compound, space group, theory, remark, E_f [eV/atom]
Mn2GeCl6, C2/m, DFT-r2SCAN, doubtful: it includes the strain energy of another functional's geometry, -1.34
LaYH2I4, #12, rVV10, -, -1.53
Sc3Co4Hg, #166, SevenNet-0 (machine-learned potential), -, -0.23
GaInO3, #10, DFT-HSE06, doubtful: it includes the strain energy of another functional's geometry, -1.60
sulvanite-type Cu3TaS4, #215, PET-MAD-S 1.6 (machine-learned potential), -, -0.75
Y2ZrCu6, #191, DFT-r2SCAN, -, -0.17
TiTa5NiPt, Pmm2, BEEF-vdW, doubtful: it includes the strain energy of another functional's geometry, -0.26
LaW2SiGeC, #99, WC, doubtful: it includes the strain energy of another functional's geometry, -0.41